DFT results

Task: estimate the scalar-relativistic ωB97M-V result for an isolated system of one neutral phosphorus atom and one neutral argon atom (lowest electronic state found, head-on collision, by centre-of-mass energy) (remark: not checked against measurements).
Answer: minimum interatomic separation R_min in a collision at 1 eV 2.464 Å, minimum interatomic separation R_min in a collision at 3 eV 1.888 Å, minimum interatomic separation R_min in a collision at 10 eV 1.508 Å, minimum interatomic separation R_min in a collision at 30 eV 1.237 Å, minimum interatomic separation R_min in a collision at 100 eV 0.955 Å and minimum interatomic separation R_min in a collision at 300 eV 0.669 Å

Q: What does scalar-relativistic PBE0 give for an isolated system of one neutral vanadium atom and one neutral strontium atom (lowest electronic state found, head-on collision, by centre-of-mass energy) (remark: not checked against measurements)?
A: The minimum interatomic separation R_min in a collision at 1000 eV is 0.570 Å and the minimum interatomic separation R_min in a collision at 3000 eV is 0.3923 Å.

Task: estimate the scalar-relativistic r²SCAN result for an isolated system of one neutral argon atom and one neutral tungsten atom (lowest electronic state found, head-on collision, by centre-of-mass energy) (remark: not checked against measurements).
Answer: minimum interatomic separation R_min in a collision at 300 eV 0.836 Å, minimum interatomic separation R_min in a collision at 1000 eV 0.598 Å and minimum interatomic separation R_min in a collision at 3000 eV 0.4239 Å

Task: estimate the scalar-relativistic r²SCAN result for an isolated system of one neutral silicon atom and one neutral cesium atom (lowest electronic state found, head-on collision, by centre-of-mass energy) (remark: not checked against measurements).
Answer: minimum interatomic separation R_min in a collision at 1 eV 2.217 Å, minimum interatomic separation R_min in a collision at 3 eV 2.018 Å, minimum interatomic separation R_min in a collision at 10 eV 1.736 Å, minimum interatomic separation R_min in a collision at 30 eV 1.453 Å, minimum interatomic separation R_min in a collision at 100 eV 1.118 Å and minimum interatomic separation R_min in a collision at 300 eV 0.818 Å

Q: What does scalar-relativistic LDA give for an isolated system of one neutral nitrogen atom and one neutral tin atom (lowest electronic state found, head-on collision, by centre-of-mass energy) (remark: not checked against measurements)?
A: The minimum interatomic separation R_min in a collision at 1 eV is 1.448 Å, the minimum interatomic separation R_min in a collision at 3 eV is 1.400 Å, the minimum interatomic separation R_min in a collision at 10 eV is 1.286 Å, the minimum interatomic separation R_min in a collision at 30 eV is 1.117 Å, the minimum interatomic separation R_min in a collision at 100 eV is 0.874 Å and the minimum interatomic separation R_min in a collision at 300 eV is 0.655 Å.

Q: What does scalar-relativistic LDA give for an isolated pair of neutral Y and Cs atoms (lowest electronic state found, head-on collision, by centre-of-mass energy) (remark: not checked against measurements)?
A: The minimum interatomic separation R_min in a collision at 1 eV is 2.433 Å, the minimum interatomic separation R_min in a collision at 3 eV is 2.220 Å, the minimum interatomic separation R_min in a collision at 10 eV is 1.925 Å, the minimum interatomic separation R_min in a collision at 30 eV is 1.619 Å, the minimum interatomic separation R_min in a collision at 100 eV is 1.277 Å and the minimum interatomic separation R_min in a collision at 300 eV is 0.975 Å.

Task: estimate the scalar-relativistic r²SCAN result for an isolated system of one neutral helium atom and one neutral scandium atom (lowest electronic state found, head-on collision, by centre-of-mass energy) (remark: not checked against measurements).
Answer: minimum interatomic separation R_min in a collision at 1000 eV 0.2063 Å and minimum interatomic separation R_min in a collision at 3000 eV 0.1055 Å

Task: estimate the scalar-relativistic ωB97M-V result for an isolated system of one neutral sulfur atom and one neutral rubidium atom (lowest electronic state found, head-on collision, by centre-of-mass energy) (remark: not checked against measurements).
Answer: minimum interatomic separation R_min in a collision at 1000 eV 0.527 Å and minimum interatomic separation R_min in a collision at 3000 eV 0.3506 Å

Q: What does scalar-relativistic LDA give for an isolated system of one neutral palladium atom and one neutral osmium atom (lowest electronic state found, head-on collision, by centre-of-mass energy) (remark: not checked against measurements; lacks spin-orbit coupling, which matters here)?
A: The minimum interatomic separation R_min in a collision at 1 eV is 1.796 Å, the minimum interatomic separation R_min in a collision at 3 eV is 1.732 Å, the minimum interatomic separation R_min in a collision at 10 eV is 1.595 Å, the minimum interatomic separation R_min in a collision at 30 eV is 1.410 Å and the minimum interatomic separation R_min in a collision at 100 eV is 1.178 Å.

Task: estimate the scalar-relativistic LDA result for an isolated pair of neutral Lu and W atoms (lowest electronic state found, head-on collision, by centre-of-mass energy) (remark: not checked against measurements).
Answer: minimum interatomic separation R_min in a collision at 300 eV 0.966 Å, minimum interatomic separation R_min in a collision at 1000 eV 0.748 Å and minimum interatomic separation R_min in a collision at 3000 eV 0.572 Å

Q: What does scalar-relativistic MP2 give for an isolated pair of neutral N and La atoms (lowest electronic state found, head-on collision, by centre-of-mass energy) (remark: not checked against measurements)?
A: The minimum interatomic separation R_min in a collision at 1 eV is 1.375 Å, the minimum interatomic separation R_min in a collision at 3 eV is 1.339 Å, the minimum interatomic separation R_min in a collision at 10 eV is 1.248 Å, the minimum interatomic separation R_min in a collision at 30 eV is 1.109 Å, the minimum interatomic separation R_min in a collision at 100 eV is 0.903 Å and the minimum interatomic separation R_min in a collision at 300 eV is 0.677 Å.

Task: estimate the scalar-relativistic LDA result for an isolated pair of neutral K and Sr atoms (lowest electronic state found, head-on collision, by centre-of-mass energy) (remark: not checked against measurements).
Answer: minimum interatomic separation R_min in a collision at 1000 eV 0.548 Å and minimum interatomic separation R_min in a collision at 3000 eV 0.376 Å

Q: What does scalar-relativistic PBE0 give for an isolated system of one neutral magnesium atom and one neutral tellurium atom (lowest electronic state found, head-on collision, by centre-of-mass energy) (remark: not checked against measurements; the basis may hold a barely bound electron too tightly)?
A: The minimum interatomic separation R_min in a collision at 3000 eV is 0.3569 Å.

Task: estimate the scalar-relativistic PBE0 result for an isolated pair of neutral H and B atoms (lowest electronic state found, head-on collision, by centre-of-mass energy) (remark: not checked against measurements).
Answer: minimum interatomic separation R_min in a collision at 1 eV 0.791 Å, minimum interatomic separation R_min in a collision at 3 eV 0.735 Å, minimum interatomic separation R_min in a collision at 10 eV 0.615 Å, minimum interatomic separation R_min in a collision at 30 eV 0.457 Å, minimum interatomic separation R_min in a collision at 100 eV 0.2672 Å and minimum interatomic separation R_min in a collision at 300 eV 0.1336 Å

Q: What does scalar-relativistic LDA give for an isolated system of one neutral bromine atom and one neutral antimony atom (lowest electronic state found, head-on collision, by centre-of-mass energy) (remark: not checked against measurements)?
A: The minimum interatomic separation R_min in a collision at 1 eV is 1.902 Å, the minimum interatomic separation R_min in a collision at 3 eV is 1.833 Å, the minimum interatomic separation R_min in a collision at 10 eV is 1.677 Å, the minimum interatomic separation R_min in a collision at 30 eV is 1.461 Å, the minimum interatomic separation R_min in a collision at 100 eV is 1.173 Å and the minimum interatomic separation R_min in a collision at 300 eV is 0.920 Å.

Q: What does scalar-relativistic r²SCAN give for an isolated system of one neutral cobalt atom and one neutral xenon atom (lowest electronic state found, head-on collision, by centre-of-mass energy) (remark: not checked against measurements)?
A: The minimum interatomic separation R_min in a collision at 300 eV is 0.868 Å, the minimum interatomic separation R_min in a collision at 1000 eV is 0.627 Å and the minimum interatomic separation R_min in a collision at 3000 eV is 0.4509 Å.

Q: What does scalar-relativistic ωB97M-V give for an isolated pair of neutral C and Sn atoms (lowest electronic state found, head-on collision, by centre-of-mass energy) (remark: not checked against measurements)?
A: The minimum interatomic separation R_min in a collision at 1 eV is 1.550 Å, the minimum interatomic separation R_min in a collision at 3 eV is 1.470 Å, the minimum interatomic separation R_min in a collision at 10 eV is 1.312 Å, the minimum interatomic separation R_min in a collision at 30 eV is 1.105 Å, the minimum interatomic separation R_min in a collision at 100 eV is 0.848 Å and the minimum interatomic separation R_min in a collision at 300 eV is 0.634 Å.

Task: estimate the scalar-relativistic Hartree-Fock result for an isolated pair of neutral Co and Sn atoms (lowest electronic state found, head-on collision, by centre-of-mass energy) (remark: not checked against measurements).
Answer: minimum interatomic separation R_min in a collision at 1000 eV 0.617 Å and minimum interatomic separation R_min in a collision at 3000 eV 0.444 Å

Q: What does scalar-relativistic r²SCAN give for an isolated pair of neutral Hf and Ir atoms (lowest electronic state found, head-on collision, by centre-of-mass energy) (remark: not checked against measurements; lacks spin-orbit coupling, which matters here)?
A: The minimum interatomic separation R_min in a collision at 1 eV is 1.683 Å, the minimum interatomic separation R_min in a collision at 3 eV is 1.647 Å, the minimum interatomic separation R_min in a collision at 10 eV is 1.552 Å, the minimum interatomic separation R_min in a collision at 30 eV is 1.405 Å and the minimum interatomic separation R_min in a collision at 100 eV is 1.192 Å.

Task: estimate the scalar-relativistic PBE0 result for an isolated system of one neutral carbon atom and one neutral molybdenum atom (lowest electronic state found, head-on collision, by centre-of-mass energy) (remark: not checked against measurements).
Answer: minimum interatomic separation R_min in a collision at 1 eV 1.287 Å, minimum interatomic separation R_min in a collision at 3 eV 1.246 Å, minimum interatomic separation R_min in a collision at 10 eV 1.148 Å, minimum interatomic separation R_min in a collision at 30 eV 1.004 Å, minimum interatomic separation R_min in a collision at 100 eV 0.807 Å and minimum interatomic separation R_min in a collision at 300 eV 0.605 Å

Task: estimate the scalar-relativistic LDA result for an isolated pair of neutral Cu and Ir atoms (lowest electronic state found, head-on collision, by centre-of-mass energy) (remark: not checked against measurements; lacks spin-orbit coupling, which matters here).
Answer: minimum interatomic separation R_min in a collision at 1 eV 1.720 Å, minimum interatomic separation R_min in a collision at 3 eV 1.654 Å, minimum interatomic separation R_min in a collision at 10 eV 1.508 Å, minimum interatomic separation R_min in a collision at 30 eV 1.319 Å and minimum interatomic separation R_min in a collision at 100 eV 1.084 Å

Task: estimate the scalar-relativistic CCSD(T) result for an isolated system of one neutral chromium atom and one neutral technetium atom (lowest electronic state found, head-on collision, by centre-of-mass energy) (remark: not checked against measurements).
Answer: minimum interatomic separation R_min in a collision at 30 eV 1.202 Å, minimum interatomic separation R_min in a collision at 100 eV 0.991 Å, minimum interatomic separation R_min in a collision at 300 eV 0.795 Å, minimum interatomic separation R_min in a collision at 1000 eV 0.593 Å and minimum interatomic separation R_min in a collision at 3000 eV 0.4106 Å

Task: estimate the scalar-relativistic CCSD(T) result for an isolated system of one neutral vanadium atom and one neutral selenium atom (lowest electronic state found, head-on collision, by centre-of-mass energy) (remark: not checked against measurements).
Answer: minimum interatomic separation R_min in a collision at 1 eV 1.696 Å, minimum interatomic separation R_min in a collision at 3 eV 1.634 Å, minimum interatomic separation R_min in a collision at 10 eV 1.489 Å, minimum interatomic separation R_min in a collision at 100 eV 1.024 Å, minimum interatomic separation R_min in a collision at 300 eV 0.784 Å and minimum interatomic separation R_min in a collision at 1000 eV 0.543 Å

Task: estimate the scalar-relativistic Hartree-Fock result for an isolated system of one neutral sodium atom and one neutral iron atom (lowest electronic state found, head-on collision, by centre-of-mass energy) (remark: not checked against measurements).
Answer: minimum interatomic separation R_min in a collision at 1000 eV 0.4156 Å and minimum interatomic separation R_min in a collision at 3000 eV 0.2697 Å

Q: What does scalar-relativistic MP2 give for an isolated system of one neutral tin atom and one neutral lead atom (lowest electronic state found, head-on collision, by centre-of-mass energy) (remark: not checked against measurements)?
A: The minimum interatomic separation R_min in a collision at 300 eV is 1.039 Å.

Q: What does scalar-relativistic ωB97M-V give for an isolated system of one neutral gallium atom and one neutral yttrium atom (lowest electronic state found, head-on collision, by centre-of-mass energy) (remark: not checked against measurements)?
A: The minimum interatomic separation R_min in a collision at 1000 eV is 0.611 Å and the minimum interatomic separation R_min in a collision at 3000 eV is 0.4287 Å.

Task: estimate the scalar-relativistic PBE0 result for an isolated system of one neutral fluorine atom and one neutral argon atom (lowest electronic state found, head-on collision, by centre-of-mass energy) (remark: not checked against measurements).
Answer: minimum interatomic separation R_min in a collision at 1000 eV 0.3591 Å and minimum interatomic separation R_min in a collision at 3000 eV 0.2201 Å

Q: What does scalar-relativistic PBE0 give for an isolated pair of neutral Ba and Bi atoms (lowest electronic state found, head-on collision, by centre-of-mass energy) (remark: not checked against measurements)?
A: The minimum interatomic separation R_min in a collision at 300 eV is 1.070 Å, the minimum interatomic separation R_min in a collision at 1000 eV is 0.798 Å and the minimum interatomic separation R_min in a collision at 3000 eV is 0.584 Å.

Q: What does scalar-relativistic CCSD(T) give for an isolated system of one neutral hydrogen atom and one neutral tin atom (lowest electronic state found, head-on collision, by centre-of-mass energy) (remark: not checked against measurements)?
A: The minimum interatomic separation R_min in a collision at 1 eV is 1.229 Å, the minimum interatomic separation R_min in a collision at 3 eV is 1.147 Å, the minimum interatomic separation R_min in a collision at 10 eV is 0.980 Å, the minimum interatomic separation R_min in a collision at 30 eV is 0.766 Å, the minimum interatomic separation R_min in a collision at 100 eV is 0.526 Å and the minimum interatomic separation R_min in a collision at 300 eV is 0.3546 Å.

Q: What does scalar-relativistic MP2 give for an isolated system of one neutral oxygen atom and one neutral fluorine atom (lowest electronic state found, head-on collision, by centre-of-mass energy) (remark: not checked against measurements)?
A: The minimum interatomic separation R_min in a collision at 3000 eV is 0.1465 Å.

Task: estimate the scalar-relativistic LDA result for an isolated system of one neutral phosphorus atom and one neutral krypton atom (lowest electronic state found, head-on collision, by centre-of-mass energy) (remark: not checked against measurements).
Answer: minimum interatomic separation R_min in a collision at 1 eV 2.418 Å, minimum interatomic separation R_min in a collision at 3 eV 1.896 Å, minimum interatomic separation R_min in a collision at 10 eV 1.588 Å, minimum interatomic separation R_min in a collision at 30 eV 1.323 Å, minimum interatomic separation R_min in a collision at 100 eV 1.026 Å and minimum interatomic separation R_min in a collision at 300 eV 0.747 Å

Task: estimate the scalar-relativistic Hartree-Fock result for an isolated system of one neutral calcium atom and one neutral osmium atom (lowest electronic state found, head-on collision, by centre-of-mass energy) (remark: not checked against measurements).
Answer: minimum interatomic separation R_min in a collision at 300 eV 0.849 Å, minimum interatomic separation R_min in a collision at 1000 eV 0.620 Å and minimum interatomic separation R_min in a collision at 3000 eV 0.4399 Å